We ran PBEsol on HSE06 geometries on a complex of fluorine substituting for carbon and vanadium substituting for silicon in 4H-SiC (4H polytype, charge +3, spin 1/2, on the quasi-cubic site of C and the quasi-cubic site of Si, about C1 symmetry, nucleus: Si with 4 C at 1.85 to 1.95 Å and 1 V at 2.58 Å, 2.58 Å from the atom with the most spin) and found that its atomic spin population (Voronoi partitioning) is 0.010 electrons. When the N_O–P_Si pair in HfSiO₄ in I4₁/amd, no. 141 (charge -1, spin 1/2, about C1 symmetry, nucleus: Hf with 8 O at 2.17 to 2.30 Å, with the most spin) is calculated with DD-PBE0 on HSE06 geometries (remark: this charge is never the stable one), the atomic spin population (Voronoi partitioning) is 0.669 electrons. When the Sr_Hf–Va_O pair in ferroelectric orthorhombic HfO₂ (charge +1, spin 1/2, on the O site with 3 Hf at a mean 2.10 Å, about C1 symmetry, nucleus: Hf with 7 O at 2.07 to 2.23 Å, 2.07 Å from the atom with the most spin) is calculated with PBEsol on HSE06 geometries (remark: this charge is never the stable one; the electron may be partly the host's own), the atomic spin population (Voronoi partitioning) is -0.003 electrons. We ran PBEsol on HSE06 geometries on Ni on La's site in hexagonal La2O3 in P-3m1 (charge -1, spin 1, about C3v symmetry, nucleus: La with 7 O at 2.35 to 2.82 Å, 5.38 Å from the atom with the most spin) and found that its atomic spin population (Voronoi partitioning) is 0.003 electrons. When Sb on Hf's site in HfZrO4 in Pc (polar orthorhombic phase, Hf and Zr in alternate (001) planes, charge 0, spin 1/2, about C1 symmetry, nucleus: Hf with 7 O at 2.06 to 2.26 Å, 3.69 Å from the atom with the most spin) is calculated with HSE06 (remark: this charge is never the stable one), the atomic spin population (Voronoi partitioning) is 0.005 electrons and the d-orbital spin population in the atom's PAW sphere is 0.005 electrons. When the point defect Tc_C in diamond (C) (charge +1, spin 1, about Td symmetry, nucleus: C with 4 C at 1.54 Å, 3.57 Å from the atom with the most spin, mean of 6 alike) is calculated with r2SCAN on HSE06 geometries, the atomic spin population (Voronoi partitioning) is 0.000 electrons. When S on Si's site next to Te on Si's site in diamond cubic Si in Fd-3m (charge +1, spin 1/2, about Cs symmetry, nucleus: Si with 4 Si at 2.35 to 2.37 Å, 5.87 Å from the atom with the most spin, mean of 2 alike) is calculated with r2SCAN on HSE06 geometries (remark: probably depends on the cell's size; sensitive to the k-mesh), the atomic spin population (Voronoi partitioning) is 0.009 electrons. When the point defect Co_Y in cubic Y₂O₃ in Ia3̄, no. 206 (charge -2, spin 1, on the Y site with 6 O at a mean 2.28 Å, about C1 symmetry, nucleus: Y with 6 O at 2.21 to 2.36 Å, 3.26 Å from the atom with the most spin) is calculated with HSE06, the atomic spin population (Voronoi partitioning) is -0.037 electrons, the s-orbital spin population in the atom's PAW sphere is -0.002 electrons, the PAW-sphere p spin population of the atom is -0.008 electrons, the d-orbital spin population in the atom's PAW sphere is -0.019 electrons and the f component of the site's PAW-sphere spin magnetisation is -0.002 electrons. When Si on N's site next to Si on N's site in β-Si3N4 in P63/m (charge +1, spin 1/2, on the N site with 3 Si at a mean 1.73 Å and the N site with 3 Si at a mean 1.73 Å, about C3 symmetry, nucleus: Si with 4 Si at 2.20 to 2.43 Å, part of the defect and with the most spin) is calculated with HSE06 (remark: this charge is never the stable one), the atomic spin population (Voronoi partitioning) is 0.325 electrons, the s-orbital spin population in the atom's PAW sphere is 0.007 electrons, the PAW-sphere p spin population of the atom is 0.137 electrons and the d-orbital spin population in the atom's PAW sphere is 0.007 electrons. We ran PBEsol on HSE06 geometries on Ni on Si's site in zinc-blende SiGe in F-43m (an ordered alloy, charge -2, spin 1, about C3v symmetry, nucleus: Ge with 1 Ni at 2.33 Å and 3 Si at 2.39 to 2.41 Å, 2.33 Å from the atom with the most spin, mean of 3 alike) (remark: not a gapped ground state in this method) and found that its atomic spin population (Voronoi partitioning) is 0.141 electrons. We ran PBEsol on HSE06 geometries on the O_P–Va_Ga pair in gallium phosphide (GaP) (charge 0, spin 1, about C3v symmetry, nucleus: Ga with 4 P at 2.34 to 2.37 Å, 2.34 Å from the atom with the most spin, mean of 3 alike) and found that its atomic spin population (Voronoi partitioning) is 0.009 electrons. We ran HSE06 on the F_O–N_O pair in rutile SnO₂ in P4₂/mnm, no. 136 (charge +1, spin 1/2, about C2v symmetry, nucleus: Sn with 4 O at 2.01 to 2.05 Å, 1 N at 2.09 Å and 1 F at 2.24 Å, 2.09 Å from the atom with the most spin, mean of 2 alike) and found that its atomic spin population (Voronoi partitioning) is -0.007 electrons, its s-orbital spin population in the atom's PAW sphere is -0.009 electrons, its PAW-sphere p spin population of the atom is -0.010 electrons, its d-orbital spin population in the atom's PAW sphere is 0.003 electrons and its f component of the site's PAW-sphere spin magnetisation is 0.004 electrons.